First-principles data

Formula	Symmetry	Case	Method	Result
NaBaH3	Pnma	-	r²SCAN	magnetic moment 0.00 μB per atom
K2VO6P	Pc	-	r²SCAN	formation energy -2.48 eV per atom
CoZn3Ga	R-3m	-	the learned potential PET-OMATPES, at its own relaxed structure and not DFT's	volume in a learned potential, at its own relaxed structure 16.17 Å³ per atom; formation energy in a learned potential, at its own relaxed structures -0.048 eV per atom; energy above rivals in a learned potential, at its own relaxed structures 83 meV per atom
NiLaSi	P4/nmm	H interstitial defect (H_i)	r²SCAN	binding energy of one added H atom 0.83 eV; volume that one added H atom takes up 5.8 Å³; change of the cell's net moment with one H atom added 0.00 μB